Ga14AlTiO24 (P1)
functional: DFT (r2SCAN)
ΔHf: -2.22 eV per atom